DFT results

Q: What does r2SCAN+rVV10 with HSE06 band edges give for Co on Bi's site in rhombohedral Bi2Se3 in R-3m (in the growth that favours it most, with chemical potentials relative to the elements of -0.26 eV for Co and -0.43 eV for Bi) (remark: the defect may not keep this charge in a larger cell; not checked against measurements)?
A: The formation energy with Fermi level at valence band top (charge +4) is 2.40 eV and the formation energy with Fermi level at valence band top (charge +1) is 1.74 eV.

Task: estimate the LAK on r2SCAN geometries result for an O atom (bonded to 2 Ga and 1 Zn; 3.40 Å from the defect) at interstitial H (charge -1; as H on metal; nearest metals Ga at 1.6 Å, Ga at 2.6 Å, Ga at 2.7 Å, Ga at 2.8 Å and Zn at 2.9 Å) in gallium zinc oxide (amorphous, 5 Ga per 1 Zn) (remark: such values missed their lab check; a learned potential made the glass; usually not the lowest form at this charge).
Answer: quadrupole coupling C_Q of ¹⁷O 5.64 MHz